Formula  Space group  Case  Method  N(E) within ~0.4 eV of E_F [states/eV per atom]  Spin polarisation of the electronic states near the Fermi level [%]  net μ_spin per cell [μB]  max. atomic spin moment m_s [μB]
Ba3Fe2SnO9  P4/mmm  neutral Ba vacancy (site 2 of 2), 30-atom cell  PBEsol+U  0.552  -12.23  19.2  3.960